1. ZrMoN2 (P-6m2, hexagonal): GW (G₀W₀@PBE) calculated bandgap 0.00 eV
2. MnMgRb2F6 (P4/mmm, tetragonal): DSH (remark: not the ground state) calculated bandgap 9.27 eV
3. ZrVFe2Ir2Ga2 (P-4m2): r²SCAN calculated bandgap 0.00 eV
4. CrTi4C2N3 (R3m, rhombohedral): r²SCAN calculated bandgap 0.00 eV